According to r2SCAN+SOC, Sn substituting for Ga (11-fold site) in Mg7Ga4 (P-6m2) (sublattice concentration 1/12) has a density of states within about 0.4 eV of the Fermi energy of 0.281 states/eV per atom.

According to PBEsol, N substituting for O (next to 1 Cu) in Ba2CuO3 (Immm) (with 16.7% nitrogen) has a density of states within about 0.4 eV of the Fermi energy of 0.288 states/eV per atom.

At the r2SCAN+SOC level, P substituting for Si (site 5 of 7) in ordered Ge0.0625Si0.9375 (R3) (sublattice concentration 1/30) shows a density of states within about 0.4 eV of the Fermi energy of 0.181 states/eV per atom.

At the HSE06 level, Li substituting for Ga in Sc2ZnGa (P4/mmm) (1 in 8) shows a density of states within about 0.4 eV of the Fermi energy of 0.494 states/eV per atom.

According to r2SCAN, Ba2Ag6In (P-3m1) has a density of states within about 0.4 eV of the Fermi energy of 0.404 states/eV per atom, a single-crystal elastic constant C11 of 58.67 GPa, a single-crystal elastic constant C12 of 38.49 GPa, a single-crystal elastic constant C13 of 47.25 GPa and a single-crystal elastic constant C44 of 23.34 GPa.

According to HISS+SOC, VZn3Ga3 (R-3m) has a density of states within about 0.4 eV of the Fermi energy of 0.219 states/eV per atom.

At the PBEsol level, a neutral Hf antisite on the Zn site in Hf4ZnN2 (P2_1/m) (supercell of 28 atoms) shows a density of states within about 0.4 eV of the Fermi energy of 0.412 states/eV per atom.

At the r2SCAN level, the neutral P vacancy in Zr2CuP (Amm2) (supercell of 28 atoms) shows a density of states within about 0.4 eV of the Fermi energy of 0.702 states/eV per atom.

At the HSE12+SOC level, Ti3IrO (Cmcm) shows a density of states within about 0.4 eV of the Fermi energy of 0.402 states/eV per atom.

At the SOGGA level, Au substituting for Pt in Mn2PtNi5 (Pbam) (sublattice concentration 1/4) shows a density of states within about 0.4 eV of the Fermi energy of 1.105 states/eV per atom, a near-EF spin polarization of 8.03 %, a net spin magnetisation per cell of 38.46 μ_B and a largest local magnetic moment (spin contribution) of 3.343 μ_B.

At the PBEsol level, Zn substituting for Al in Hf3AlN2 (P6_3/mmc) (sublattice concentration 1/8) shows a density of states within about 0.4 eV of the Fermi energy of 0.414 states/eV per atom.

According to rVV10, the neutral Cu vacancy (site 1 of 2) in NiCu2Al (I-4m2) (supercell of 32 atoms) has a density of states within about 0.4 eV of the Fermi energy of 0.411 states/eV per atom.

At the r2SCAN+D3(BJ)-ATM level, Pd15CuIn4 (P4/mmm) shows a density of states within about 0.4 eV of the Fermi energy of 0.742 states/eV per atom.

At the r2SCAN level, Ta5Al3C (P-31m) shows a density of states within about 0.4 eV of the Fermi energy of 0.374 states/eV per atom.

According to rev-vdW-DF2, As3S2 (C2/m) has a density of states within about 0.4 eV of the Fermi energy of 0.390 states/eV per atom.

According to rVV10, Hg substituting for Ag in AgS2 (Fmmm) (1 in 10) has a density of states within about 0.4 eV of the Fermi energy of 0.246 states/eV per atom.

At the HISS level, a neutral Bi antisite on the Rh site in Ti4RhBi2 (C2/c) (supercell of 28 atoms) shows a density of states within about 0.4 eV of the Fermi energy of 0.603 states/eV per atom.

According to HSE06, a neutral Zn interstitial in RhZnSn (F-43m) (24-atom cell) has a density of states within about 0.4 eV of the Fermi energy of 0.326 states/eV per atom.

According to SG4, HfTaN (P4/nmm) has a density of states within about 0.4 eV of the Fermi energy of 0.465 states/eV per atom.

According to PBEsol, In substituting for Ag in B11 TiAg (P4/nmm) (1 in 16) has a density of states within about 0.4 eV of the Fermi energy of 0.610 states/eV per atom.

At the HSE06 level, the neutral P vacancy in ordered MoAs0.5P0.5 (P-6m2) (supercell of 36 atoms) shows a density of states within about 0.4 eV of the Fermi energy of 0.441 states/eV per atom.

At the PBEsol level, the neutral Fe vacancy in MoFeIr6 (P4/mmm) (supercell of 32 atoms) (remark: not the ground state) shows a density of states within about 0.4 eV of the Fermi energy of 0.860 states/eV per atom, a near-EF spin polarization of 7.25 %, a net spin magnetisation per cell of 8.791 μ_B and a largest local magnetic moment (spin contribution) of 2.659 μ_B.

At the AM05 level, Sn substituting for Al (site 1 of 2) in TiPd4Al3 (R-3m) (sublattice concentration 1/12) shows a density of states within about 0.4 eV of the Fermi energy of 0.570 states/eV per atom.

According to r2SCAN, Y substituting for Ba in cubic perovskite BaNbO3 (sublattice concentration 1/8) (remark: doubtful) has a density of states within about 0.4 eV of the Fermi energy of 0.303 states/eV per atom.

According to optPBE-vdW, a neutral H interstitial in Ag2SnGeTe4 (Fmm2) (32-atom cell) has a density of states within about 0.4 eV of the Fermi energy of 0.241 states/eV per atom.

According to LDA, the neutral Se vacancy in Pd5SnSe (P4/mmm) (supercell of 28 atoms) has a density of states within about 0.4 eV of the Fermi energy of 0.472 states/eV per atom.

According to r2SCAN+D3(BJ)-ATM, the neutral Al vacancy (site 3 of 3) in CaCu6Al6 (C2/m) (supercell of 26 atoms) has a density of states within about 0.4 eV of the Fermi energy of 0.328 states/eV per atom.

According to PBEsol, Ta5VCN5 (P3m1) has a density of states within about 0.4 eV of the Fermi energy of 0.298 states/eV per atom.

According to HSE06, Gd substituting for Y (6-fold site) in Y3InN2 (P6_3/mmc) (sublattice concentration 1/18) has a density of states within about 0.4 eV of the Fermi energy of 0.283 states/eV per atom, a near-EF spin polarization of 0.02 %, a net spin magnetisation per cell of 7.329 μ_B and a largest local magnetic moment (spin contribution) of 7.013 μ_B.

According to r2SCAN, ordered MgHf0.5Ti0.5P2 (P-1) has a density of states within about 0.4 eV of the Fermi energy of 0.204 states/eV per atom.

According to optB88-vdW, BaGaP2O8 (C2/m) has a density of states within about 0.4 eV of the Fermi energy of 0.685 states/eV per atom.

At the PBEsol level, Zn substituting for In in cubic Sc3In (sublattice concentration 1/8) shows a density of states within about 0.4 eV of the Fermi energy of 1.406 states/eV per atom.